| formula | symmetry | case | theory | remark | result |
|---|---|---|---|---|---|
| zinc-blende InAs | F-43m | Nb on In's site | r2SCAN+rVV10 | - | net atomic charge of Nb from Bader analysis, defect charge state +2 1.47 e; net atomic charge of Nb from Bader analysis, defect charge state +1 1.38 e; net atomic charge of Nb from Bader analysis, defect charge state 0 1.24 e |
| diamond-cubic germanium | Fd-3m, cubic | Nb substitutional | r2SCAN | - | net atomic charge of Nb from Bader analysis, defect charge state +1 1.14 e; net atomic charge of Nb from Bader analysis, defect charge state 0 1.06 e; net atomic charge of Nb from Bader analysis, defect charge state -1 0.98 e |
| diamond cubic silicon | Fd-3m, cubic | Nb substitutional | r2SCAN | may be far off, from a poor partition | net atomic charge of Nb from Bader analysis, defect charge state +1 0.86 e; net atomic charge of Nb from Bader analysis, defect charge state 0 0.83 e; net atomic charge of Nb from Bader analysis, defect charge state -1 0.80 e |
| B-Ta2O5 | C2/c | Nb on Ta's site | r2SCAN | this charge state isn't settled | net atomic charge of Nb from Bader analysis, defect charge state +2 2.85 e |
| alpha-germanium telluride | - | Nb atom occupying a Ge lattice site | r2SCAN+rVV10 | - | net atomic charge of Nb from Bader analysis, defect charge state +2 1.30 e; net atomic charge of Nb from Bader analysis, defect charge state +1 1.18 e; net atomic charge of Nb from Bader analysis, defect charge state 0 1.02 e |
| alpha-Si3N4 | P31c | Nb on Si's site, on the 6c site with 4 N neighbours at a mean 1.74 Å | r2SCAN | - | net atomic charge of Nb from Bader analysis, defect charge state +1 2.49 e; net atomic charge of Nb from Bader analysis, defect charge state 0 2.19 e; net atomic charge of Nb from Bader analysis, defect charge state -1 1.84 e; net atomic charge of Nb from Bader analysis, defect charge state -3 1.49 e |
| tetragonal lead titanate | P4mm, tetragonal | Nb atom occupying a Ti lattice site | r2SCAN | - | net atomic charge of Nb from Bader analysis, defect charge state +1 2.81 e |
| cubic strontium titanate | - | Nb atom occupying a Ti lattice site | r2SCAN | - | net atomic charge of Nb from Bader analysis, defect charge state +1 2.86 e |